Relaxed structures from a DFT study of Sb at the Σ13 (320)[001] symmetric tilt grain boundary in fcc Cu

They can include metastable forms and reference structures, such as a clean host or a free molecule. Learned potentials proposed many of the starting structures, and made any amorphous part.

A slab (Cu149Sb), relaxed in r2SCAN with the first 24 atoms held:
150
Lattice="5.3635 6.4461 0 -5.3635 6.4461 0 0 0 37.28" pbc="T T F"
Cu 0.001 3.443 16.398
Cu -1.787 9.889 16.398
Cu 1.788 9.889 16.398
Cu 0.001 1.024 16.873
Cu -1.787 7.47 16.873
Cu 1.788 7.47 16.873
Cu -1.787 4.942 17.011
Cu 1.788 4.942 17.011
Cu 0.001 11.388 17.011
Cu -1.787 2.52 18.138
Cu 1.788 2.519 18.138
Cu -3.575 6.287 18.144
Cu 0.001 6.287 18.144
Cu 3.576 6.287 18.144
Cu 0.001 8.966 18.138
Cu -1.787 4.937 19.281
Cu 1.788 4.937 19.281
Cu 0.001 11.383 19.281
Cu 0.001 1.023 19.424
Cu -1.787 7.469 19.424
Cu 1.788 7.469 19.424
Cu 0.001 3.444 19.907
Cu -1.787 9.89 19.907
Cu 1.788 9.89 19.907
Sb 1.791 10.413 5.644
Cu 0.032 1.476 6.496
Cu -1.813 7.921 6.496
Cu 1.79 7.918 6.455
Cu -1.785 5.463 6.88
Cu 1.791 5.475 6.947
Cu 0.003 11.909 6.881
Cu -1.753 2.972 7.319
Cu -0.029 9.419 7.319
Cu 1.791 2.984 7.368
Cu -0.009 6.927 7.822
Cu 3.591 6.928 7.821
Cu -3.573 6.946 7.852
Cu 0.006 4.456 8.295
Cu 3.575 4.457 8.295
Cu -3.573 4.469 8.355
Cu -0.006 1.998 8.854
Cu -1.777 8.445 8.854
Cu 1.79 8.438 8.858
Cu -1.775 5.956 9.346
Cu 1.79 5.968 9.34
Cu -0.008 12.402 9.346
Cu -1.775 3.473 9.819
Cu 1.79 3.48 9.828
Cu -0.009 9.919 9.819
Cu -3.574 7.443 10.343
Cu 0.004 7.454 10.344
Cu 3.576 7.454 10.344
Cu -3.574 4.957 10.801
Cu 0.008 4.965 10.801
Cu 3.572 4.964 10.8
Cu 0.007 2.481 11.336
Cu -1.791 8.927 11.336
Cu 1.79 8.938 11.327
Cu -0.003 0.012 11.823
Cu -1.782 6.459 11.824
Cu 1.79 6.461 11.819
Cu -1.779 3.963 12.282
Cu 1.789 3.961 12.288
Cu -0.005 10.409 12.282
Cu -3.574 7.944 12.85
Cu 0.003 7.951 12.848
Cu 3.576 7.951 12.848
Cu -3.574 5.463 13.256
Cu 0.005 5.46 13.263
Cu 3.574 5.461 13.264
Cu 0.002 2.969 13.835
Cu -1.787 9.416 13.835
Cu 1.789 9.421 13.828
Cu -0.002 0.526 14.322
Cu -1.783 6.972 14.323
Cu 1.788 6.973 14.32
Cu -1.788 4.441 14.701
Cu 1.789 4.439 14.706
Cu 0.002 10.888 14.701
Cu -3.575 8.46 15.409
Cu 0.002 8.465 15.408
Cu 3.575 8.465 15.409
Cu -3.575 5.967 15.69
Cu 0.001 5.968 15.693
Cu 3.576 5.968 15.694
Cu -3.575 5.968 20.596
Cu 0.001 5.967 20.597
Cu 3.576 5.968 20.597
Cu -3.575 8.463 20.884
Cu 0.001 8.463 20.883
Cu 3.576 8.464 20.883
Cu -1.787 4.442 21.593
Cu 1.79 4.442 21.593
Cu 0.001 10.888 21.593
Cu 0.002 0.528 21.971
Cu -1.788 6.974 21.972
Cu 1.789 6.973 21.972
Cu 0.001 2.974 22.459
Cu -1.786 9.42 22.459
Cu 1.789 9.42 22.46
Cu -3.574 5.463 23.029
Cu 0 5.463 23.029
Cu 3.578 5.462 23.03
Cu -3.574 7.953 23.446
Cu 0.002 7.953 23.442
Cu 3.577 7.953 23.442
Cu -1.79 3.967 24.015
Cu 1.789 3.966 24.019
Cu 0.004 10.413 24.015
Cu 0.002 0.016 24.466
Cu -1.787 6.462 24.466
Cu 1.788 6.459 24.466
Cu -0.001 2.491 24.958
Cu -1.784 8.937 24.958
Cu 1.789 8.932 24.957
Cu -3.574 4.968 25.495
Cu -0.003 4.965 25.49
Cu 3.581 4.965 25.49
Cu -3.574 7.456 25.943
Cu 0.002 7.453 25.941
Cu 3.576 7.453 25.941
Cu -1.796 3.482 26.481
Cu 1.789 3.482 26.487
Cu 0.011 9.929 26.481
Cu -1.792 5.963 26.952
Cu 1.79 5.96 26.951
Cu 0.008 12.409 26.952
Cu 0.001 2.007 27.431
Cu -1.785 8.453 27.431
Cu 1.79 8.46 27.441
Cu -3.573 4.466 28.008
Cu -0.011 4.475 27.953
Cu 3.59 4.475 27.953
Cu -3.573 6.966 28.41
Cu 0.002 6.974 28.405
Cu 3.578 6.974 28.404
Cu -1.819 2.989 28.985
Cu 1.79 2.966 28.996
Cu 0.036 9.435 28.985
Cu 1.79 5.439 29.462
Cu -1.819 5.466 29.453
Cu 0.036 11.912 29.453
Cu -0.032 1.521 29.896
Cu 1.79 7.902 29.865
Cu -1.751 7.968 29.898
Cu -0.013 3.984 30.334
Cu -1.77 10.431 30.333
Cu -0.012 6.445 30.755
Cu 3.592 6.445 30.754
Cu -3.573 6.59 30.755
